First-principles data

r2SCAN run on CrAgF₇(0 1 0) slab (Pnma, orthorhombic), terminated by 2 F over AgCrF₃, from the bulk band edges finished: ionization energy = 8.29 eV
r2SCAN run on Al₃Y₉O₂(101̄0) slab (P3̄m1, trigonal), terminated by YAl over 2 Y finished: work function Φ = 3.27 eV